CuAl2 [I4/mcm], free-standing 0.43 nm diameter [100] nanowire, 6 atoms per repeat, as Al4Cu2 | r²SCAN (remark: not checked against measurements; partly reconstructed from the ideal cut) | energy per atom relative to the bulk crystal at 0 K 1.334 eV atom⁻¹ | surface excess energy based on nominal area at 0 K 1.59 J/m2
Al$_3$Sc [Pm-3m], suspended (110)-oriented film, 0.43 nm in thickness,, 3-atomic-layer slab with two Al-terminated surfaces | PBEsol on rescaled r²SCAN geometries (remark: not checked against measurements) | energy per atom relative to the bulk crystal at 0 K (excess atoms referenced to Al metal) 0.691 eV atom⁻¹ | nominal-area surface energy γ (0 K, excess atoms at the chemical potential of bulk Al metal) 1.41 J/m2
TaN [P-6m2], free-standing 0.61 nm diameter [2-1-10] nanowire, 8 atoms per repeat, as Ta4N4 | PBEsol on rescaled r²SCAN geometries (remark: not checked against measurements) | energy per atom relative to the bulk crystal at 0 K 1.457 eV atom⁻¹ | surface excess energy based on nominal area at 0 K 3.34 J/m2
NTi [Fm-3m], free-standing [111] nanowire (d = 0.94 nm), wire stoichiometry Ti$_{27}$N$_{27}$, 54 atoms in the 1D unit cell | r²SCAN (remark: not checked against measurements; magnetic here, unlike the bulk, perhaps spuriously) | energy per atom relative to the bulk crystal at 0 K 0.769 eV atom⁻¹ | surface excess energy based on nominal area at 0 K 3.06 J/m2
Cu [Fm-3m], free-standing [100] nanowire (d = 0.75 nm), 14-atom repeat unit | PBEsol on rescaled r²SCAN geometries (remark: not checked against measurements) | energy per atom relative to the bulk crystal at 0 K 0.773 eV atom⁻¹ | surface excess energy based on nominal area at 0 K 2.06 J/m2
Rh [Fm-3m], suspended (110)-oriented film, 2.29 nm in thickness,, number of atomic layers N = 17 | r²SCAN (remark: not checked against measurements; magnetic here, unlike the bulk, perhaps spuriously) | energy per atom relative to the bulk crystal at 0 K 0.194 eV atom⁻¹ | surface excess energy based on nominal area at 0 K 2.58 J/m2
AsNb [I4$_1$md], suspended (001)-oriented film, 1.18 nm in thickness,, asymmetric slab of 8 atomic layers, Nb-terminated top surface | RPBE on rescaled r²SCAN geometries (remark: not checked against measurements) | energy per atom relative to the bulk crystal at 0 K 0.326 eV atom⁻¹ | surface excess energy based on nominal area at 0 K 1.71 J/m2
AlPt [P2$_1$3], free-standing [110] nanowire (d = 0.61 nm), wire stoichiometry Al$_7$Pt$_7$, 14 atoms in the 1D unit cell | RPBE on rescaled r²SCAN geometries (remark: not checked against measurements; partly reconstructed from the ideal cut) | energy per atom relative to the bulk crystal at 0 K 0.907 eV atom⁻¹ | surface excess energy based on nominal area at 0 K 1.49 J/m2
Ta [Im-3m], suspended (100)-oriented film, 0.5 nm in thickness,, number of atomic layers N = 3 | RPBE on rescaled r²SCAN geometries (remark: not checked against measurements) | energy per atom relative to the bulk crystal at 0 K 1.082 eV atom⁻¹ | surface excess energy based on nominal area at 0 K 2.33 J/m2
CoSi [P2$_1$3], suspended (100)-oriented film, 0.88 nm in thickness,, 16 layers of atoms, each face ending in cobalt and silicon, cut 0.87 Å above the Co/Si layer beneath | PBEsol on rescaled r²SCAN geometries (remark: not checked against measurements) | energy per atom relative to the bulk crystal at 0 K 0.347 eV atom⁻¹ | surface excess energy based on nominal area at 0 K 2.31 J/m2
RuAl [Pm-3m], free-standing 0.42 nm thick (110) film, 2 atomic layers | PBEsol on rescaled r²SCAN geometries (remark: not checked against measurements) | energy per atom relative to the bulk crystal at 0 K 1.007 eV atom⁻¹ | surface excess energy based on nominal area at 0 K 2.58 J/m2
NbP [I4$_1$md], suspended (112)-oriented film, 0.66 nm in thickness,, asymmetric slab of 6 atomic layers, Nb-terminated top surface | PBEsol on rescaled r²SCAN geometries (remark: not checked against measurements) | energy per atom relative to the bulk crystal at 0 K 0.720 eV atom⁻¹ | surface excess energy based on nominal area at 0 K 2.40 J/m2
AlTi [P4/mmm], free-standing [110] nanowire (d = 0.76 nm), indices of the four-atom cell, 8 atoms per repeat, as Al4Ti4 | RPBE on rescaled r²SCAN geometries (remark: not checked against measurements) | energy per atom relative to the bulk crystal at 0 K 0.986 eV atom⁻¹ | surface excess energy based on nominal area at 0 K 1.83 J/m2
Os [P6$_3$/mmc], free-standing [2-1-10] nanowire (d = 0.96 nm), 14-atom repeat unit | PBEsol on rescaled r²SCAN geometries (remark: not checked against measurements) | energy per atom relative to the bulk crystal at 0 K 1.472 eV atom⁻¹ | surface excess energy based on nominal area at 0 K 4.04 J/m2
MoP [P-6m2], free-standing 0.76 nm diameter [0001] nanowire, 10 atoms per repeat, as Mo5P5 | r²SCAN (remark: not checked against measurements; magnetic here, unlike the bulk, perhaps spuriously) | energy per atom relative to the bulk crystal at 0 K 0.986 eV atom⁻¹ | surface excess energy based on nominal area at 0 K 2.08 J/m2
Mo3Al [Pm-3n], free-standing 0.19 nm thick (100) film, 1 atomic layer, both faces Al/Mo-terminated | RPBE on rescaled r²SCAN geometries (remark: not checked against measurements) | energy per atom relative to the bulk crystal at 0 K (excess atoms referenced to Al metal) 2.455 eV atom⁻¹ | nominal-area surface energy γ (0 K, excess atoms at the chemical potential of bulk Al metal) 2.37 J/m2
RuSi [Pm-3m], suspended (111)-oriented film, 1.09 nm in thickness,, 13-atomic-layer slab with two Si-terminated surfaces | RPBE on rescaled r²SCAN geometries (remark: not checked against measurements) | excess energy with respect to bulk at 0 K with diamond-cubic silicon as the reference for surplus atoms 0.188 eV atom⁻¹ | excess energy normalized by nominal surface area (T = 0 K, extra atoms referred to diamond-phase Si) 1.30 J/m2
CoAl [Pm-3m], free-standing 0.96 nm diameter [100] nanowire, 18 atoms per repeat, as Al9Co9 | r²SCAN on rescaled PBEsol geometries (remark: not checked against measurements) | energy per atom relative to the bulk crystal at 0 K 0.801 eV atom⁻¹ | surface excess energy based on nominal area at 0 K 2.73 J/m2
AlCu$_3$ [Pmmn], suspended (100)-oriented film, 0.21 nm in thickness,, thickness of 1 atomic layer, axes chosen so that b is longer than a | PBEsol on rescaled r²SCAN geometries (remark: not checked against measurements) | energy per atom relative to the bulk crystal at 0 K 0.978 eV atom⁻¹ | surface excess energy based on nominal area at 0 K 1.37 J/m2
Nb [Im-3m], suspended (110)-oriented film, 1.41 nm in thickness,, number of atomic layers N = 6 | r²SCAN (remark: not checked against measurements) | energy per atom relative to the bulk crystal at 0 K 0.356 eV atom⁻¹ | surface excess energy based on nominal area at 0 K 2.20 J/m2
Ag [Fm-3m], free-standing [110] nanowire (d = 2.04 nm), 55-atom repeat unit | PBEsol on rescaled r²SCAN geometries (remark: not checked against measurements) | energy per atom relative to the bulk crystal at 0 K 0.228 eV atom⁻¹ | surface excess energy based on nominal area at 0 K 1.11 J/m2
WC [P-6m2], free-standing 1.54 nm diameter [2-1-10] nanowire, 52 atoms per repeat, as W26C26 | PBEsol on rescaled r²SCAN geometries (remark: not checked against measurements) | energy per atom relative to the bulk crystal at 0 K 0.758 eV atom⁻¹ | surface excess energy based on nominal area at 0 K 4.51 J/m2
RhSi [P2$_1$3], suspended (111)-oriented film, 0.54 nm in thickness,, asymmetric slab of 8 atomic layers, Rh-terminated top surface cut 0.81 Å above the next Si layer | PBEsol on rescaled r²SCAN geometries (remark: not checked against measurements) | energy per atom relative to the bulk crystal at 0 K 0.637 eV atom⁻¹ | surface excess energy based on nominal area at 0 K 2.16 J/m2
NiSi [Pnma], suspended (001)-oriented film, 1.67 nm in thickness,, 24-atomic-layer slab, Si-terminated on both sides, unrelaxed spacing of 0.59 Å to the subsurface Ni layer | PBEsol on rescaled r²SCAN geometries (remark: not checked against measurements) | energy per atom relative to the bulk crystal at 0 K 0.190 eV atom⁻¹ | surface excess energy based on nominal area at 0 K 2.15 J/m2